{"formula": "zinc-blende Si0.5Ge0.5", "sg": "F-43m", "case": "Mn at the Si position (MnSi), an ordered alloy, charge +1, spin 1, about Td symmetry, nucleus: Ge with 4 Si at 2.40 to 2.41 Å, 6.07 Å from the atom with the most spin, mean of 12 alike", "xc": "HSE06 hybrid DFT", "remark": "may be spin-contaminated; the isotropic part lacks core polarization", "⁷³Ge principal hyperfine coupling constant of smallest magnitude [MHz]": -0.48, "⁷³Ge A-tensor principal component (second largest in magnitude) [MHz]": -0.50, "⁷³Ge principal hyperfine coupling constant (largest in magnitude) [MHz]": 2.00}